amorphous InGaZnO$_{4}$ generated with a cooling rate of 3 K/ps, O atom (bonded to 2 In, 1 Ga and 1 Zn; 3.26 Å from the defect) at an O vacancy holding one H (charge -1; as H on metal; the missing O was bonded to 1 Ga and 2 Zn; nearest metals Ga at 1.8 Å, Zn at 2.0 Å, Zn at 2.7 Å, Ga at 3.0 Å and Ga at 3.3 Å)
functional: DFT (r2SCAN)
remark: such values missed their lab check; a learned potential made the glass; metals trap two of the electrons, and in HSE06 such forms are almost never as stable as charge +1; includes a lasting rearrangement of the glass
¹⁷O quadrupole coupling constant (C_Q): 2.42 MHz
asymmetry parameter of the nuclear quadrupole interaction: 0.73